Task: estimate the r2SCAN molecular dynamics result for one impact of a neutral 25 eV H atom on amorphous Si3N4 with NH2 and NH (rearranged configuration) (impacting along the normal, with in-plane distances of 1.12 Å from N (4.2 Å below the surface top) and 0.41 Å from Si (5.2 Å below the surface top), at 0 K) (remark: not checked against measurements; the slab is thin for this impact; one trajectory, not a mean; a learned potential made the glass).
Answer: substrate broken-bond count (final state) 0.00